Nb3RuCN2 in Imm2
functional: hybrid DFT (HSE06)
formation energy per atom: -0.65 eV per atom

NbWPt2 in Pmmm
functional: AM05
formation energy per atom: -0.44 eV per atom